1. bixbyite indium(III) oxide in Ia-3, ruthenium incorporated on the indium sublattice, charge +1, spin 1, on the In site with 6 O at a mean 2.18 Å, about Ci symmetry, nucleus: Ru with 6 O at 1.97 to 2.05 Å, part of the defect and with the most spin: hybrid DFT (HSE06) (remark: transition-metal guests' couplings missed their lab check; the orbital term is left out, and may be large) smallest-magnitude principal value of the ¹⁰¹Ru hyperfine tensor 38.3 MHz, A(¹⁰¹Ru) principal component of intermediate magnitude 91.8 MHz, ¹⁰¹Ru HFC principal value Ai (largest in magnitude) 94.8 MHz, core-polarisation contribution to A_iso(Ru-101) 22.2 MHz